First-principles data

Crystal  Symmetry  Case  Functional  Remark  Result
hexagonal La2O3  P-3m1  vacancy of O next to interstitial H, charge +1, on the O site with 6 La at 2.73 Å, atom: O with 4 La at 2.31 to 2.45 Å, 5.1 Å from the defect  PBEsol ΔSCF on r2SCAN geometries  such values missed their lab check; the H fills the vacancy  core-level O 1s binding-energy shift (relative to the same site in the perfect crystal) 0.19 eV; core-level O 1s binding-energy shift (relative to the mean over O's sites in the perfect crystal) 0.32 eV
SiO2 on Si(001) (model 3)  -  O atom (bonded to 2 Si at 1.62 to 1.63 Å with an angle of 143°; 4.3 Å from the defect's centre; 0.6 Å into the amorphous SiO2 from the interface) at a Si vacancy with added 2 H (charge 0; 3.4 Å into the Si from the interface) in a stack  HSE06 ΔSCF  atoms' shifts narrowly missed their lab check; one small model of the interface  core-level O 1s binding-energy shift (relative to the same atom without the defect) -0.02 eV
uncovered (100) face of Si$_{0.5}$Ge$_{0.5}$, reconstructed into asymmetric dimers with primitive (2×2) periodicity  -  O atom (bonded to 2 Si of the surface; one of 3 alike) of reacted O3 (split into 3 × O (on Si)), adsorbed at an areal density of 0.82/nm²  r2SCAN ΔSCF on r2SCAN+rVV10 geometries  not checked against measurements; one random arrangement of the alloy; other products may be lower  core-level O 1s binding-energy shift (relative to O bonded to O in gaseous O3) -5.66 eV; initial-state part of the O 1s shift (relative to O bonded to O in gaseous O3) -2.60 eV; final-state (screening) part of the O 1s shift (relative to O bonded to O in gaseous O3) -3.06 eV
a-In-Zn-O (cation ratio In:Zn = 1:2)  -  O atom (neighbours Zn at 2.00 Å (which has 3 O), In at 2.11 Å (6 O), In at 2.20 Å (6 O), Zn at 2.38 Å (4 O); 2.7 Å from the defect) at an O vacancy holding two H (charge 0; as two H on metals; the missing O was bonded to 2 In and 2 Zn; nearest metals In at 2.1 Å, Zn at 2.2 Å, Zn at 2.4 Å, In at 2.8 Å and Zn at 3.0 Å)  HSE06 ΔSCF on r2SCAN geometries  not checked against measurements; a learned potential made the glass; includes a lasting rearrangement of the glass  core-level O 1s binding-energy shift (relative to its element's mean in the defect-free film) -0.36 eV
HfO2/SiO2 on Si(110)  -  O atom (bonded to 4 Hf at 2.10 to 2.38 Å; 2.7 Å from the defect's centre; 4.2 Å into the amorphous HfO2 from the SiO2/HfO2 interface nearest the channel's lower face) at an O vacancy (charge 0; 4.8 Å into the amorphous HfO2 from the SiO2/HfO2 interface nearest the channel's upper face) in a stack  r2SCAN ΔSCF on HSE06 geometries  atoms' shifts narrowly missed their lab check; one small model of the interface; includes this model's interface dipole; not converged with the cell's size  core-level O 1s binding-energy shift (relative to the mean line inside the amorphous SiO2 on the channel's upper face without the defect) -1.49 eV
bare (001) surface of C54-TiSi$_{2}$  -  O atom (bonded to S, and to Ti of the surface) of intact adsorbed SO2, adsorbed at an areal density of 0.64/nm²  RPBE ΔSCF on r2SCAN+rVV10 geometries  not checked against measurements; the thin slab distorts; the surface is metastable, as it has a lower form; at best metastable, as a reacted form is lower  core-level O 1s binding-energy shift (relative to O bonded to S in gaseous SO2, after adding the adsorbate-free surface's work function) -4.60 eV
TaN–monoclinic HfO$_{2}$–TaN junction with all three layers (001)-oriented  -  O atom (bonded to 1 Al at 1.81 Å and 2 Hf at 1.96 to 2.12 Å; bonded to the added Al; 2.0 Å into the monoclinic HfO2(001) from the electrode's outer plane) at Al on Ta's site (0.3 Å outside the electrode's outer plane) in a stack  r2SCAN ΔSCF  atoms' shifts narrowly missed their lab check; one small model of the interface; the stack has a lower, rebuilt form; includes a wider rearrangement of the stack; the shift's zero is unsure by a few tenths of an eV  core-level O 1s binding-energy shift (relative to the mean line 3 to 5.5 Å from the metal in the monoclinic HfO2(001) without the defect) 0.45 eV
bilayer of a-Al$_{2}$O$_{3}$ on top of a-InGaZnO$_{4}$  -  O atom (bonded to 3 In at 2.06 to 2.19 Å and 1 Zn at 2.13 Å; 3.3 Å from the defect's centre; 5.1 Å into the amorphous InGaZnO4 from the interface) at an O vacancy with added N (charge -1; 2.5 Å into the amorphous InGaZnO4 from the interface) in a stack  PBEsol ΔSCF on HSE06 geometries  atoms' shifts narrowly missed their lab check; one small model of the interface; includes a wider rearrangement of the stack  core-level O 1s binding-energy shift (relative to the same atom without the defect) 0.05 eV; initial-state part of the O 1s shift (relative to the same atom without the defect) -0.02 eV; final-state (screening) part of the O 1s shift (relative to the same atom without the defect) 0.07 eV